{"formula": "V2AlC MAX phase", "sg": "P63/mmc", "case": "(11-20) surface, 5.8 Å film", "xc": "SCAN", "remark": "doubtful: it includes the strain energy of another functional's geometry", "surface energy σ [J/m2]": 2.99}
{"formula": "chalcopyrite AlCuSe₂ (110) surface", "case": "10.0 Å slab", "xc": "r2SCAN+D3(BJ)-ATM", "surface energy σ [J/m2]": 0.60}
{"formula": "Cd₂Pb₃S₃Te₂ (112̄0) surface", "sg": "R3m, #160", "case": "6.3 Å slab", "xc": "PBEsol", "surface energy σ [J/m2]": 0.44}
{"formula": "GeP₃ (101̄1) surface", "sg": "R3̄m, #166", "case": "15.4 Å slab", "xc": "PET-MAD-S 1.6 (machine-learned potential)", "surface energy σ [J/m2]": 0.49}